First-principles data

| Compound | Space group | Case | Theory | Remark | Net spin moment of the cell [μB] | Largest spin moment on one atom [μB] |
|---|---|---|---|---|---|---|
| Zr2TiVS8 | P-3m1 | neutral S vacancy (site 1 of 4), 36-atom cell | rVV10 | - | 5 | 1.157 |
| barium indate (Ba2In2O5) | No. 15 | neutral vacant barium site (site 2 of 2), periodic cell with 36 atoms | r2SCAN+D3(BJ) | doubtful: the moment doesn't fit the electron count, so bands are partly filled on this k-mesh | 1.875 | 0.854 |
| lutetium tantalate (LuTaO4) | No. 14 | neutral tantalum self-interstitial, periodic cell with 48 atoms | TASK | - | 1 | 0.362 |
| wurtzite cadmium sulfide | No. 186 | sulfur-site germanium, sublattice concentration 1/24 | r2SCAN+D3(BJ) | - | 2 | 0.562 |
| Ru2Y5O12 | No. 12 | ruthenium-site rhodium, sublattice concentration 1/4 | r2SCAN meta-GGA | - | 9 | 1.692 |
| CuScRa2O4 | No. 123 | scandium-site tin, sublattice concentration 1/4 | HSE06 hybrid DFT | doubtful | 0.250 | 0.005 |
| sphalerite zinc selenide | - | zinc-site nickel, doped with 25% nickel | r2SCAN meta-GGA | - | 2 | 1.310 |
| MgCdZnO3 | P63mc | neutral Cd vacancy, 48-atom cell | DFT (PBEsol) | doubtful: the moment doesn't fit the electron count, so bands are partly filled on this k-mesh | 1.696 | 0.355 |
| strontium orthostannate (Sr2SnO4) | No. 64 | tin-site scandium, doped with 25% scandium | HLE17 | - | 1 | 0.259 |
| Fe2K2Rb4O5 | No. 8 | neutral vacant oxygen site (site 3 of 3), periodic cell with 26 atoms | SOGGA | - | 1.993 | 3.244 |
| MoMgN2 | No. 194 | molybdenum-site gadolinium, sublattice concentration 1/8 | HSE12s | doubtful | 9.778 | 7.017 |
| baddeleyite (zirconia) | - | zirconium-site calcium, sublattice concentration 1/8 | mBEEF | - | 2 | 0.554 |
| Cr2ScRbO8 | No. 12 | neutral lithium at an interstitial site, periodic cell with 36 atoms | SCAN+rVV10 | - | 1 | 0.913 |
| Al3AsSb2 | No. 186 | neutral aluminum antisite on the arsenic site, periodic cell with 48 atoms | r2SCAN+D4 | doubtful: the moment doesn't fit the electron count, so bands are partly filled on this k-mesh | 1.778 | 0.307 |
| TiAg2BaF8 | No. 10 | titanium-site indium, sublattice concentration 1/4 | r2SCAN+D3(BJ)-ATM | - | 1 | 0.136 |
| RaHN | No. 107 | neutral vacant radium site, periodic cell with 24 atoms | DFT (PBEsol) | doubtful: the moment doesn't fit the electron count, so bands are partly filled on this k-mesh | 1.852 | 0.235 |
| Bi2Sr3S4Te2 | No. 166 | neutral bismuth antisite on the tellurium site, periodic cell with 33 atoms | optB88-vdW | doubtful: the moment doesn't fit the electron count, so bands are partly filled on this k-mesh | 0.551 | 0.128 |
| AgFeI4 | I-4 | Se substituting for I, 12.5% Se | r2SCANh | not the ground state | 9 | 3.755 |
| PtTeCl2 | No. 11 | chlorine-site selenium (1-fold site), sublattice concentration 1/16 | rVV10 | doubtful: the moment doesn't fit the electron count, so bands are partly filled on this k-mesh | 0.833 | 0.305 |
| magnesium orthogermanate (Mg2GeO4) | No. 55 | neutral vacant magnesium site, periodic cell with 28 atoms | vdW-DF2 | - | 2 | 0.502 |
| Ba2SrNBi | P2/m | Sn substituting for Bi, 1 in 6 | DFT (PBEsol) | doubtful | 0.256 | 0.113 |
| VCs2Br6 | No. 225 | vanadium-site lead, sublattice concentration 1/4 | HSE06 hybrid DFT | - | 3 | 1.100 |
| cation-ordered rock-salt lithium orthoniobate | - | oxygen-site nitrogen (next to 3 Li and 3 Nb), sublattice concentration 1/16 | r2SCAN meta-GGA | - | 1 | 0.514 |
| RuSr3NaO6 | No. 167 | ruthenium-site manganese, sublattice concentration 1/4 | r2SCAN meta-GGA | not the ground state | 11 | 2.643 |